DFT results

Task: estimate the r2SCAN + one-dimensional multiphonon theory with HSE06 coupling result for bromine incorporated on the oxygen sublattice in α-quartz SiO2 (μ_tot(q = 0) = 1 μB, μ_tot(q = -1) = 0 μB) (remark: other routes probably dominate; such values missed their lab check badly, and real capture can be far faster).
Answer: direct multiphonon capture cross-section at 300 K (hole capture at charge -1) 6.5e-21 cm²

Task: estimate the r2SCAN meta-GGA result for an O atom (bonded to 2 In and 1 Zn; 3.53 Å from the defect) at interstitial H (charge -1; as a hydroxyl; nearest metals Ga at 2.5 Å, Zn at 2.5 Å, Ga at 2.9 Å, Zn at 2.9 Å and Zn at 3.2 Å) in amorphous InGaZnO4 of low density (4.75 g/cm³) (remark: such values missed their lab check; a learned potential made the glass; metals trap two of the electrons, and in HSE06 such forms are almost never as stable as charge +1; includes a lasting rearrangement of the glass).
Answer: quadrupole coupling C_Q of ¹⁷O 5.28 MHz and field-gradient asymmetry η 0.16